1. InGaZnO4 (amorphous), O atom (bonded to 1 In, 2 Ga and 1 Zn at 1.88 to 2.14 Å), defect-free, quenched sample 8: r²SCAN with semicore states (remark: such values missed their lab check; a learned potential made the glass) ¹⁷O quadrupolar coupling constant C_Q -2.00 MHz